DFT results

cubic Si in No. 227, recoil event initiated on the silicon sublattice, [-1 -0.48 0.9] recoil in a 144-atom cell at 0 K, 4-fold Si coordination, launched 16° from the vector to a bonded neighbour, initial line of flight passing 0.7 Å from the Si atom 2.3 Å ahead / r2SCAN molecular dynamics (remark: not checked against measurements; may be too low, as the damage wasn't relaxed; from the kinematics of one head-on collision with a free atom) / minimum incident H ion energy to transfer the threshold displacement energy (any surviving defect): 102 eV / minimum incident He ion energy to transfer the threshold displacement energy (any surviving defect): 31.4 eV / minimum incident B ion energy to transfer the threshold displacement energy (any surviving defect): 17.1 eV / minimum incident F ion energy to transfer the threshold displacement energy (any surviving defect): 14.2 eV / minimum incident Ar ion energy to transfer the threshold displacement energy (any surviving defect): 14.1 eV / minimum incident As ion energy to transfer the threshold displacement energy (any surviving defect): 17.3 eV
SrNi2As2 in I4/mmm, r2SCAN structure / DFT (PBEsol) / average carrier speed at the Fermi level: 4.73 ×10⁵ m/s
gas-phase reaction CH2CCHC(CH2)OH → CH2CCHC(CH2)O + H / PBE0-D3(BJ) (remark: not checked against measurements) / enthalpy of reaction at 298 K: 339.9 kJ/mol / ΔS_reaction (T = 298 K, P = 1 bar): 121 J/(mol K)
gaseous (3-dimethylaminopropyl)dimethylindium (InMe2(dmp)), C atom (bonded to 2 H, C and In), isolated molecule / r2SCAN on r2SCAN+rVV10 geometries / ground-state partial charge on C from Bader analysis: -0.30 e / net Bader charge of the core-ionized carbon atom, core-hole charge included: -1.10 e
a 4-layer stack of MoSe2 in AbA CaC AbA BcB stacking, sites lettered from the bottom, anions in capitals / r2SCAN+rVV10 / lattice constant set equal to that of the freestanding monolayer: 3.302 Å / change in electrostatic potential from the bottom vacuum to the top vacuum: -49.6 mV / P_2D (out of plane, positive upward): -0.439 pC/m
orthorhombic Si2Ti(010) surface in No. 70, outer planes as cut: Ti/Si/Si/Ti at depths of 0.0/0.7/1.4/2.1 Å, axes: 4.8 × 8.3 × 8.5 Å / rev-vdW-DF2 (remark: not checked against measurements) / work function: 3.49 eV; vs experiment: Si2Ti (Fddd): work function 3.95 eV
Ru(10-10) with one Ru atom 3.0 Å below the surface replaced by Mg / rev-vdW-DF2 (remark: this method missed its lab check on pure metals) / formation energy of substitutional Mg on the Ru site (referenced to the elemental solids): 0.64 eV / energy change on moving the impurity to this site from an equivalent site 4.6 Å below the surface: -0.01 eV
F dopant at the O site of amorphous In-Ga-O with cation ratio In:Ga = 2:1, oxygen site, original nearest neighbors: Ga 1.85 Å, In 2.07 Å, In 2.11 Å / HISS (remark: a learned potential made the glass; not checked against measurements; one site in one model; may include the glass's own relaxation) / (−/+) thermodynamic transition level below the conduction band edge: -0.85 eV
bare Co(0001), ordered monolayer of the sulfonic acid C12H26O3S (R-SO3H → RSO3* + ½ H2, R = dodecyl), 3.17 molecules per nm², 1 per cell / r2SCAN+rVV10 on rev-vdW-DF2 geometries (remark: this kind of calculation missed its lab check; such changes were mostly too negative) / coating-induced work function change: -0.18 eV
C2H2 on unpassivated CoSi2(111), Si-Co-Si trilayer-terminated, molecular adsorption, coverage 0.91 nm⁻² / vdW-DF2 (remark: not checked against measurements) / adsorption energy, defined as E(adsorbate/surface) − E(surface) − E(free adsorbate): -1.59 eV
t-HfO2:Yb (P42/nmc) with 6.25% Yb on the cation sublattice and 1.56% charge-compensating V_O on the O sublattice, zero stress, one Hf30Yb2O63 special quasirandom structure (SQS) / r2SCAN+rVV10 (remark: this method missed its lab check; functionals disagree widely) / average low-frequency dielectric constant at constant strain: 56.6 / smallest principal component of the clamped static dielectric tensor: 19.5 / intermediate principal value of the clamped static dielectric tensor: 72.1 / ε_max^S (static, largest principal value): 78.3
OZn, Cl interstitial (Cl_i) / HSE06 hybrid DFT (remark: a lower state may be missing; this method missed its lab check) / most positive stable charge: 1 e / lowest charge state that is stable: -1 e
capture of a free electron by vapor-phase W(C6H6)(CO)3 with dissociation to W(CO)3⁻ + C6H6 / r2SCAN-D4//ωB97X-D3(BJ) (remark: not checked against measurements) / Eth (thermochemical, 0 K): 1.33 eV
amorphous SiO2 with 4.1 OH per nm², reaction O-[C4H12NSi]* + Hf(MeCp)2Me(OMe) → O-Hf(MeCp)2(OMe)* + [C4H12NSi]Me (Hf(MeCp)2Me(OMe) = methoxo(methyl)bis(methylcyclopentadienyl)hafnium) at a full inhibitor layer of bis(dimethylamino)dimethylsilane (bound by SiMe2(NMe2)2 + H* → SiC4H12N* + C2H7N; 2.1 per nm²), 1.45 nm² cell, gas at 10 Pa / transition-state theory on ωB97M-V//r2SCAN+rVV10 (remark: not checked against measurements; a higher saddle may lie on the way; an unconfirmed saddle; one patch of a glass that a learned potential made; the slab has a lower form; with estimated vibrations) / log10 of the first-order rate constant for reaction of the adsorbed species, in s⁻¹, at 250 °C: -14.2
InGaZnO4 (space group R3m) with 6.25% Hf substitution on the Zn sublattice (7.7×10²⁰ cm⁻³), periodically doped crystal, Ga and Zn segregated by layer, neutral dopants, cell held at the pristine r2SCAN size and shape, no spin-orbit interaction / TASK on r2SCAN geometries (remark: the same calculation in HSE06 missed its lab check) / free-carrier optical mass for light polarised along c (rigid-band host, equal electron concentration): 0.655 m_e / optical effective mass normal to c of the undoped host at the same electron density in the rigid-band approximation: 0.456 m_e
the reaction Al(CH3)3Cl* + MoO2Cl* → Al(CH3)2Cl* + MoO2(CH3)Cl* on Mo(321) / harmonic transition-state theory on RPBE//rev-vdW-DF2 (remark: close to its periodic image, so may depend on the cell's size; the barrier may be far too high, as the path may not begin at the reactant's lowest pose; only an estimate, as no saddle converged) / log10 of the site-normalized forward rate constant in s⁻¹ at unit coverages, 200 °C: 9.2 / log10 of the site-normalized forward rate constant in s⁻¹ at unit coverages, 300 °C: 9.8 / log10 of the site-normalized forward rate constant in s⁻¹ at unit coverages, 400 °C: 10.3 / common logarithm of the rate constant of the back reaction in s⁻¹ per site, at 300 °C and unit coverages: 4.8